Simulation summary

Within r²SCAN-D4/SMD//B3LYP-D4, the aqueous cleavage of the B-N bond of B(NH2)(OH)-NHB(NH2)2 (a cluster model of boron nitride) by water (helped by H3PO4) (3 further explicit waters, etchant at 1 mol/L, associative path) (remark: this method missed its lab check; probably overstates the barrier, as another protonated group would leave first) is found to have a largest free energy barrier at 25 °C measured from the reactants or any preceding minimum of 27.1 kJ/mol and a log10 of the reaction rate per bond in 1/s from the Eyring equation at 25 °C with 1 M etchant of 8.1.
an unsupported 8-cation-layer (101) slab cleaved from ferroelectric o-Hf0.5Zr0.5O2 (Pca21) (P ∥ c, Hf/Zr layer-ordered, 1 extra O²⁻ on the +P face and 1 O²⁻ vacancy on the −P face per 37 Å²) was studied in PBEsol on r²SCAN+rVV10 geometries (remark: not checked against measurements; includes the effect of the field from its faces' net charge; the bare film is only metastable; it may have no barrier to the lower form; only metastable), where its per-pair energy of adding charges to the surfaces of the bare film (negative means energetically favourable) equals 0.488 eV.
Within RPBE//rev-vdW-DF2, the reaction Al(C2H5)Br* → AlBr* + C2H5* on Al-terminated D023-ZrAl3(110) is found to have an ETS − EIS, with the adsorbed reactant as initial state of 0.48 eV.
the aqueous cleavage of the Si-N bond of SiCl(OH)2-NHSiH3 (a cluster model of nitride with leftover Cl) by water (helped by NH3) (3 additional explicit water molecules, 1 M etchant, associative mechanism) was studied in ωB97M-V/SMD//B3LYP-D4 (remark: this method missed its lab check), where its electronic energy of the product complex relative to the isolated reactants equals -90.6 kJ/mol.
The band of the N-H stretch of hydrogen-bonded NH2 bonded to Hf and Si (one mode per cell) at the reacting site before the step N-HfCl3* + NH3 → N-HfCl2(NH2)* + HCl (earlier: HfCl4 binds at N-H and loses Cl as HCl) on β-Si3N4(0001) with 6.0 NH2 and 6.0 NH per nm² (1.5 nm² cell) was studied in rev-vdW-DF2 (remark: such values missed their lab check in r2SCAN+rVV10), where its harmonic frequency equals 3208 cm⁻¹.
the gas-phase dissociative electron attachment e⁻ + YCp2Br → YCp2⁻ + Br was studied in ωB97M-V//ωB97X-D3(BJ) (remark: not checked against measurements; spin-contaminated), where its 0 K thermochemical threshold energy equals 4.61 eV.
the reaction Ir(C2H4)2(Cp)* → Ir(cyclo[CCHCHCHCH])(C2H4)2* + H* on Ir(111) precovered with 1.2 (Cp) per nm² (supercell area of 1.61 nm²) was studied in harmonic transition-state theory on rev-vdW-DF2 (remark: this method missed its lab check on clean surfaces' barriers; may be too fast, as any rise to the separated fragments isn't counted), where its base-10 logarithm of the forward reaction rate constant in s⁻¹ at 200 °C equals 11.1, its base-10 logarithm of the forward reaction rate constant in s⁻¹ at 300 °C equals 11.3 and its base-10 logarithm of the forward reaction rate constant in s⁻¹ at 400 °C equals 11.5.
the AlH(CH3)2* → Al(CH3)2* + H* reaction on dmap-precovered (2.4 dmap/nm²) NiAl(110) with Al/Ni termination (1.64 nm² cell, dmap: 1-dimethylamino-2-propoxide) was studied in harmonic transition-state theory on RPBE//rev-vdW-DF2 (remark: the layer has a lower arrangement that the search missed; any barrier to entering the layer is left out; only an estimate, as no saddle converged), where its decadic logarithm of the reactive sticking coefficient at 300 °C in the absence of blocking by the layer equals -3.5.
polar orthorhombic (Pca21) Hf0.5Zr0.5O2 with Gd on 6.25% of the cation sites, Ge on 3.12% of the cation sites and compensating vacancies on 1.56% of the O sites (stress-free, one quasi-random Zr15Hf14Gd2GeO63 cell) was studied in HSE06 (remark: not checked against measurements), where its BH equals 196 GPa and its Hill shear modulus, GH equals 93 GPa.
Within PBE0-D3(BJ) on r²SCAN+rVV10 geometries, the reaction Si-O + NH3 → Si-NH2 + H-O of one molecule with one Si-O bond in amorphous Y2Si2O7 (at one 1.65 Å bond picked for a low product, with the attacked Si bonded to 4 O, and the leaving O to 1 Si and 2 Y at angles of 92° and 122° to the bond) (remark: the same calculation in r2SCAN+rVV10 missed its lab check on reaction energies; a learned potential made the glass; other bonds change too; the search is unsure in glasses with a metal) is found to have a reaction energy ΔE referenced to the isolated molecule and the bare glass, negative if favorable of -0.08 eV.
(La, N) co-substituted perovskite SrZrO3 (1 La on Sr sites and 1 N on O sites per 8 formula units) (lowest-energy configuration found, zero stress, space group Pm, pseudocubic axes a ≤ b ≤ c, single-domain response at 0 K and constant strain) was studied in PBEsol (remark: the same calculation in r2SCAN+rVV10 missed its lab check; the cell is polar, so this may be a frozen ferroelectric's response), where its isotropic average of the static dielectric tensor equals 39.5, its a-axis static dielectric constant equals 38.5, its static εr along b equals 37.8 and its static dielectric constant along c equals 42.3.
Within PW6B95-D3(BJ)//ωB97X-D3(BJ), the protolytic elimination of HCl from MoOCl4 + CH3SH to form MoO(CH3S)Cl3 in the gas phase (remark: the same calculation in ωB97M-V missed its lab check on transition metals' reaction enthalpies) is found to have a 298 K reaction enthalpy of -11.4 kJ/mol.